Task: estimate the r2SCAN+rVV10 result for the reaction Hf(NMe2)4 → HfC8H24N4(H)* (in which the surface's O-H bond parts, with what it took from the surface in brackets; Hf(NMe2)4 = tetrakis(dimethylamido)hafnium) at a full inhibitor layer of (3-aminopropyl)triethoxysilane (bound by APTES + H* → SiC7H18NO2* + C2H6O; 1.7 per nm²) on non-crystalline HfO2 with 6.7 surface OH groups per square nanometer (1.19 nm² cell) (remark: not checked against measurements; one patch of a glass that a learned potential made).
Answer: energy change of reaction from isolated reactants to adsorbed products -0.62 eV

Q: What does optB88-vdW//r2SCAN+rVV10 give for the reaction Mo(CO)5* + H2 → Mo(CO)4(H2)* + CO on methylated amorphous SiO2 (a model of SiOCH), with 2.8 Si-CH3 and 1.4 OH per nm², carrying the product of Mo(CO)6 → Mo(CO)5* + CO (1.45 nm² cell) (remark: not checked against measurements; one patch of a glass that a learned potential made; the slab may have a lower form)?
A: The energy change of reaction from isolated reactants to adsorbed products is 1.00 eV, the ΔE_rxn (separated reactants → separated products) is 1.25 eV and the energy cost of desorbing the volatile by-product is 0.26 eV.